When an O atom (of a hydroxyl; neighbours In at 2.12 Å (which has 5 O), Zn at 2.17 Å (5 O), In at 2.37 Å (6 O); H at 0.973 Å; 0.97 Å from the defect) at interstitial H (charge +1; as a hydroxyl; nearest metals Ga at 2.6 Å, Zn at 2.7 Å, In at 2.7 Å, In at 3.0 Å and In at 3.0 Å) in melt-quenched amorphous InGaZnO4 (quench rate 270 K/ps) is calculated with r2SCAN (remark: not checked against measurements; a learned potential made the glass; includes a lasting rearrangement of the glass; without the cell's charged background, about 0.2 eV higher per unit of positive charge; with the core hole its sign may differ), the initial-state O 1s core-level shift (CLS) from the mean O binding energy in the defect-free film is 1.04 eV and the change in the atom's initial-state O 1s binding energy on introducing the defect is 0.67 eV.